First-principles data

formula & space group & case & theory & result \\
\hline
2H-molybdenum diselenide & - & Mo 3d5/2 core electrons & HSE06 & core-level-to-VBM binding energy difference 227.10 eV \\
potassium chromium trifluoride & C2/m & - & r²SCAN+U & single-axis rms displacement u$_{rms}$ (K, 0 K) 0.065 Å; single-axis rms displacement u$_{rms}$ (Cr, 0 K) 0.044 Å; single-axis rms displacement u$_{rms}$ (F, 0 K) 0.075 Å \\